DFT results

* AgBiS2 (Fd-3m), element: Ag: r2SCAN, harmonic min. optical phonon freq. at Γ (DFT-r2SCAN, neg. if imag.) 40 cm-1, max. phonon frequency at q = 0 (r2SCAN, without NAC) 251 cm-1, r2SCAN frequency of the softest cell-doubling mode (imaginary shown as negative) -27 cm-1, largest imaginary phonon frequency (r2SCAN, given as negative, 0 if none) -27 cm-1, upper limit of the r2SCAN phonon spectrum 251 cm-1
* orthorhombic CoCsO2 (Cmcm): harmonic phonons (r2SCAN+rVV10, with PBE+U's Born charges) min. optical phonon freq. at Γ (DFT-r2SCAN, neg. if imag.) 58 cm-1, max. phonon frequency at q = 0 (r2SCAN, without NAC) 695 cm-1, r2SCAN frequency of the softest cell-doubling mode (imaginary shown as negative) 30 cm-1, largest imaginary phonon frequency (r2SCAN, given as negative, 0 if none) 0 cm-1, upper limit of the r2SCAN phonon spectrum 745 cm-1, average phonon frequency (r2SCAN) 299 cm-1
* rhombohedral CuRb3C4 (R-3m): r2SCAN, harmonic min. optical phonon freq. at Γ (DFT-r2SCAN, neg. if imag.) 62 cm-1, max. phonon frequency at q = 0 (r2SCAN, without NAC) 1919 cm-1, r2SCAN frequency of the softest cell-doubling mode (imaginary shown as negative) 16 cm-1, largest imaginary phonon frequency (r2SCAN, given as negative, 0 if none) 0 cm-1, upper limit of the r2SCAN phonon spectrum 1919 cm-1, average phonon frequency (r2SCAN) 319 cm-1